compound, system, method, remark, result
clean m-HfO2(001), "surface Hf atom (bonded to 4 O, and to C of the adsorbate; 0.8 Å below the adsorbate-free surface's top heavy atom) beside reacted AlEt3 (split into C4H10Al (on Hf and O) and C2H5 (on Hf)), coverage = 0.95/nm2", PBEsol ΔSCF on r2SCAN+rVV10 geometries, "its lab check passed, but had no case like this; the surface is metastable, as it has a lower form; other products may be lower; less sure for a transition metal in a compound", Hf 4f7/2 binding energy shift relative to the substrate peak -0.27 eV
amorphous SiO2 with 4.1 OH groups/nm², "Hf atom (bonded to 4 O, and to O of the surface) of intact adsorbed Hf(OiPr)4, coverage = 0.34/nm2", r2SCAN ΔSCF on r2SCAN+rVV10 geometries, "not checked against measurements; one small patch, and a learned potential made the glass; the surface is metastable, as it has a lower form; at best metastable, as a reacted form is lower; less sure for a transition metal in a compound", core-level Hf 4f7/2 binding-energy shift (relative to Hf bonded to 4 O in gaseous Hf(OiPr)4) 0.18 eV; initial-state part of the Hf 4f7/2 shift (relative to Hf bonded to 4 O in gaseous Hf(OiPr)4) 0.72 eV; final-state (screening) part of the Hf 4f7/2 shift (relative to Hf bonded to 4 O in gaseous Hf(OiPr)4) -0.54 eV
"O-precovered Ru(0001) (0.25 ML, hcp sites, 2×2)", "Hf atom (bonded to O and 11 C, and to O of the surface) of intact adsorbed Hf(MeCp)2Me(OMe), coverage = 0.57/nm2", r2SCAN ΔSCF on r2SCAN+rVV10 geometries, "not checked against measurements; at best metastable, as a reacted form is lower; less sure for a transition metal in a compound", "core-level Hf 4f7/2 binding-energy shift (relative to Hf bonded to O and 11 C in gaseous Hf(MeCp)2Me(OMe), after adding the adsorbate-free surface's work function) 0.27 eV; initial-state part of the Hf 4f7/2 shift (relative to Hf bonded to O and 11 C in gaseous Hf(MeCp)2Me(OMe), after adding the adsorbate-free surface's work function) 2.05 eV; final-state (screening) part of the Hf 4f7/2 shift (relative to Hf bonded to O and 11 C in gaseous Hf(MeCp)2Me(OMe), after adding the adsorbate-free surface's work function) -1.78 eV"
"hydroxylated α-Al2O3(0001), with 15.3 bridging OH per nm²", "Hf atom (in C9H24HfN3; bonded to 3 N, and to 3 O of the surface) of the adsorbed product of the step O-H* + Hf(NEtMe)4 → O-Hf(NEtMe)3* + HNEtMe, coverage 0.73 per nm²", r2SCAN ΔSCF on r2SCAN+rVV10 geometries, not checked against measurements; the product may have lower forms; less sure for a transition metal in a compound, "Hf 4f7/2 core-level shift (CLS) referenced to Hf coordinated by 4 N in the free Hf(NEtMe)4 molecule -0.75 eV; initial-state effect on the Hf 4f7/2 BE shift, referenced to Hf with 4 N neighbours in gas-phase tetrakis(ethylmethylamido)hafnium -0.10 eV"